the reactant-side complex in the gas-phase protolytic ligand exchange TaBr₅ + HN(CH₃)₂ → Ta(N(CH₃)₂)Br₄ + HBr (singlet spin state) was studied in ωB97X-D3(BJ), where its relative entropy at 298 K and 1 bar (vs. separated reactants) equals -178.3 J/(mol K) and its Σq_Hirshfeld (atoms of reactant 1) equals -0.21 e.
Within ωB97X-D3(BJ), the encounter complex in the gas-phase protolytic reaction of RhCl₃ with CH₃SH yielding Rh(CH₃S)Cl₂ and HCl (singlet spin state) (remark: a ground state's spin is unsure) is found to have a relative entropy at 298 K and 1 bar (vs. separated reactants) of -166.0 J/(mol K).
Within ωB97X-D3(BJ), the product complex of the gas-phase abstraction Rh(EtCp)(chd) + F → Rh(cyclo[CH2CHCHCHCHCH])(EtCp) + HF (doublet; chd: 1,3-cyclohexadiene) is found to have a relative entropy at 298 K and 1 bar (vs. separated reactants) of -103.9 J/(mol K), a Σq_Hirshfeld (atoms of reactant 1) of 0.23 e and a net spin population on the first reactant fragment of 1.00.
Within ωB97X-D3(BJ), an intermediate of the gas-phase ligand exchange Rh(CH3)3F3 + Al(CH3)3 → Rh(CH3)4F2 + Al(CH3)2F (doublet, whose only reacting bonds are the old Al-C and the new Al-F, off the path) (remark: a species has a lower, rearranged form) is found to have a relative entropy at 298 K and 1 bar (vs. separated reactants) of -143.3 J/(mol K).